amorphous InGaZnO4 of low density (5.53 g/cm³), O atom (bonded to 1 In, 1 Ga and 1 Zn; 3.78 Å from the defect) at interstitial H (charge -1; as a hydroxyl; nearest metals Ga at 2.3 Å, Ga at 2.4 Å, Ga at 3.0 Å, Ga at 3.0 Å and Ga at 3.1 Å) | r2SCAN (remark: such values missed their lab check; a learned potential made the glass; metals trap two of the electrons, and in HSE06 such forms are almost never as stable as charge +1; includes a lasting rearrangement of the glass) | ¹⁷O QCC (C_Q): 5.41 MHz | EFG asymmetry parameter η: 0.66